C (space group Fd-3m), Al on C's site next to Al on C's site, charge +1, spin 1/2, about Cs symmetry, nucleus: C with 3 C at 1.50 to 1.53 Å and 1 Al at 1.86 Å, 2.8 Å from the atom with the most spin, mean of 2 alike; r²SCAN on HSE06 geometries (remark: in a test radical the isotropic part was over 25% off the all-electron value); isotropic ¹³C hyperfine coupling constant 15.9 MHz; dipolar part of the ¹³C hyperfine interaction, (A∥ − A_iso)/2 8.28 MHz
4H-silicon carbide (space group P6₃mc), S substituting for C complexed with interstitial F, 4H polytype, charge 0, spin 1/2, on the hexagonal site of C, about Cs symmetry, nucleus: C with 4 Si at 1.88 to 1.89 Å, 3.55 Å from the atom with the most spin, mean of 2 alike; hybrid DFT (HSE06) (remark: probably depends on the cell's size); isotropic ¹³C hyperfine coupling constant 27.9 MHz; dipolar part of the ¹³C hyperfine interaction, (A∥ − A_iso)/2 0.15 MHz; spin density integrated over the atom's Voronoi cell 0.005 electrons; s contribution to the site's PAW-sphere spin magnetisation 0.004 electrons